Calculated properties

[PBEsol on HSE06 geometries] elemental silicon, rhodium at an interstitial site, charge 0, spin 1/2, about C2v symmetry, nucleus: Si with 4 Si at 2.36 Å, 6.05 Å from the atom with the most spin, mean of 4 alike (remark: not a gapped ground state in this method; sensitive to the k-mesh; the isotropic part lacks core polarization): isotropic ²⁹Si hyperfine parameter A_iso = -2.44 MHz, A_dip(²⁹Si) (A∥ = A_iso + 2A_dip) = -0.81 MHz